Simulation summary

compound  symmetry  case  method  mean distance from S to 3 C neighbours (for the defect's S, 96-site cell, one k-point) [Å]
4H-CSi  #186  Si-site S, 4H polytype, charge state -1, point group Cs  RPBE at r2SCAN's lattice  1.898